DFT results

[r2SCAN meta-GGA] hexagonal V3Sb2S6 (space group P63/mcm, no. 193): mean on site force constant (V) = 267 N/m, mean on site force constant (Sb) = 52 N/m, mean on site force constant (S) = 172 N/m
[r2SCAN+U] tetragonal ZrWO4 (space group I41/amd, no. 141): mean on site force constant (Zr) = 273 N/m, mean on site force constant (W) = 385 N/m, mean on site force constant (O) = 231 N/m
[r2SCAN meta-GGA] triclinic ZnP (space group P-1, no. 2): mean on site force constant (Zn) = 98 N/m, mean on site force constant (P) = 169 N/m
[r2SCAN meta-GGA] CaMgP2O7 (space group P-1): mean on site force constant (Ca) = 120 N/m, mean on site force constant (Mg) = 135 N/m, mean on site force constant (P) = 1050 N/m, mean on site force constant (O) = 368 N/m
[r2SCAN meta-GGA] rhombohedral ScTiN2 (space group R-3m, no. 166): mean on site force constant (Sc) = 251 N/m, mean on site force constant (Ti) = 205 N/m, mean on site force constant (N) = 221 N/m
[r2SCAN meta-GGA] plattnerite (PbO2): mean on site force constant (Pb) = 292 N/m, mean on site force constant (O) = 162 N/m
[r2SCAN meta-GGA] orthorhombic SnB4O7 (space group Pmn21, no. 31): mean on site force constant (Sn) = 111 N/m, mean on site force constant (B) = 492 N/m, mean on site force constant (O) = 409 N/m
[r2SCAN+U] Nb9MoO25 (space group C2): mean on site force constant (Nb) = 456 N/m, mean on site force constant (Mo) = 927 N/m, mean on site force constant (O) = 213 N/m